Computed values

Tm-Zn-Sn compound TmZnSn [P6_3/mmc] / DFT-PBEsol / cell length a: 4.617 angstrom / c-axis length: 7.090 angstrom / density: 8.958 g/cm³ / mean NN distance: 2.844 angstrom
Hf3TiS8, sheet / DFT-HSE06 / cell length a: 3.597 angstrom / unit cell dimension b: 12.44 angstrom / mean NN distance: 2.493 angstrom / vertical distance between the top and bottom atoms: 2.936 angstrom / shortest S nearest-neighbour distance: 2.424 angstrom / distance from sulfur to the furthest atom in its first coordination sphere: 2.558 angstrom